Simulation summary

Crystal; Case; Theory; Remark; Result
a-SiO2 slab with 4.1 surface OH per nm²; "reaction O-[C4H12NSi]* + Hf(MeCp)2Me2 → O-Hf(MeCp)2Me* + [C4H12NSi]Me (Hf(MeCp)2Me2 = dimethylbis(methylcyclopentadienyl)hafnium) at a full inhibitor layer of bis(dimethylamino)dimethylsilane (bound by SiMe2(NMe2)2 + H* → SiC4H12N* + C2H7N; 2.1 per nm²), less one molecule per cell,, 1.45 nm² cell"; r²SCAN+rVV10; "not checked against measurements; a higher saddle may lie on the way; from a constrained structure, not a true saddle; one patch of a glass that a learned potential made; the reference layer relaxed to a lower form; the slab has a lower form; the true top may be higher"; "saddle-point energy relative to the isolated reactants 1.89 eV; barrier height measured from the adsorbed state 2.76 eV"
a-Al2O3 slab with 7.2 surface OH per nm²; "reaction MoF6 → MoF5* + F* at a full inhibitor layer of butylphosphonic acid (bound by BuPO3H2 + OH* → PC4H10O3* + H2O; 5.4 per nm²), 1.11 nm² cell"; HSE06-D3(BJ)//r²SCAN+rVV10; "not checked against measurements; from a constrained structure, not a true saddle; one patch of a glass that a learned potential made; the reference layer relaxed to a lower form; the slab has a lower form"; "saddle-point energy relative to the isolated reactants 5.62 eV; barrier height measured from the adsorbed state 5.99 eV; transition-state energy difference between the inhibited and uninhibited surfaces (inhibited − uninhibited, each at its best site) 7.49 eV"
bare W(110); "reaction [C6H5N]H* + Ta(NMe2)5 → [C6H5N]Ta(NMe2)4* + HNMe2 (Ta(NMe2)5 = pentakis(dimethylamido)tantalum) at a full inhibitor layer of aniline (bound by aniline → C6H6N* + ½ H2; 2.0 per nm²), 1.48 nm² cell"; rev-vdW-DF2//r²SCAN+rVV10; "not checked against measurements; an unconfirmed saddle"; "saddle-point energy relative to the isolated reactants -0.13 eV; barrier height measured from the adsorbed state 0.83 eV"
amorphous Si3N4 with 4.3 NH2 and 4.3 NH per nm²; "reaction [C5H7O2]* + RuCpEt(CO)2 → [C5H7O2]Ru(C5H5)Et(CO)* + CO (RuCpEt(CO)2 = dicarbonyl(cyclopentadienyl)(ethyl)ruthenium) at a full inhibitor layer of acetylacetone (enol) (bound by Hacac + NH2* → C5H7O2* + NH3; 3.4 per nm²), less one molecule per cell,, 1.16 nm² cell"; optB88-vdW//r²SCAN+rVV10; "not checked against measurements; an unconfirmed saddle; its edge-sharing tetrahedra may be unusually reactive; one patch of a glass that a learned potential made; the slab has a lower form"; "saddle-point energy relative to the isolated reactants 1.33 eV; barrier height measured from the adsorbed state 2.48 eV"
amorphous HfO2 with 6.7 OH per nm², carrying the product of O-H* + RuCp2 → O-Ru(C5H5)* + CpH; reaction Ru(C5H5)* + H2 → RuH(C5H5)* + H* (with that H on an atom that held the fragment), 1.19 nm² cell; rev-vdW-DF2//r²SCAN+rVV10; "not checked against measurements; one patch of a glass that a learned potential made"; "saddle-point energy relative to the isolated reactants 0.58 eV; ΔE, separated reactants → adsorbed products 0.56 eV"
bare Ru(0001); "reaction [C4H10O3P]H* + Hf(NEtMe)4 → [C4H10O3P]Hf(NEtMe)3* + HNEtMe (Hf(NEtMe)4 = tetrakis(ethylmethylamido)hafnium) at a full inhibitor layer of butylphosphonic acid (bound by BuPO3H2 → PC4H10O3* + ½ H2; 5.7 per nm²), 1.57 nm² cell"; r²SCAN+rVV10; "not checked against measurements; a lower path may exist; from a constrained structure, not a true saddle; the reference layer relaxed to a lower form"; "saddle-point energy relative to the isolated reactants 6.23 eV; barrier height measured from the adsorbed state 6.90 eV"
TiN(111) + 1 ML O (next-layer N sites) + 1/3 ML H (on O); reaction O-H* + MoOF4 → O-MoF4(OH)*, 0.93 nm² cell; optB88-vdW//r²SCAN+rVV10; r2SCAN+rVV10 missed its lab check on barriers; saddle-point energy relative to the isolated reactants -1.11 eV
bare Mo(110); "reaction MoCp2H2 → MoH(C5H5)2* + H* (MoCp2H2 = bis(cyclopentadienyl)dihydridomolybdenum) at a full inhibitor layer of (dimethylamino)trimethylsilane (bound by SiMe3(NMe2) → SiC5H14N* + ½ H2; 2.0 per nm²), 1.54 nm² cell"; r²SCAN+rVV10; "not checked against measurements; the inhibitors move aside, over an unknown barrier; the top may be a constrained point on the way into the layer"; "saddle-point energy relative to the isolated reactants 0.18 eV; transition-state energy difference between the inhibited and uninhibited surfaces (inhibited − uninhibited, each at its best site) 3.46 eV"